First-principles data

Q: What does DFT-HSE06 give for a Si dangling bond (backed by three C) with added H near the interface of nitrided SiO2 on the polar faces of 4H-SiC (0.7 Å into the 4H-SiC from interface 1, the Si face, (0001), of 4H-SiC against nitrided SiO2) (remark: one site in one model; a lower structure may be missing; this method missed its lab check)?
A: The binding energy (positive if bound) relative to interstitial H 4.9 Å into the 4H-SiC (Fermi level at the VBM of 4H-SiC) is 0.66 eV, the binding energy (positive if bound) relative to interstitial H 4.9 Å into the 4H-SiC (Fermi level at mid-gap of 4H-SiC) is 3.77 eV and the binding energy (positive if bound) relative to interstitial H 4.9 Å into the 4H-SiC (Fermi level at the CBM of 4H-SiC) is 2.33 eV.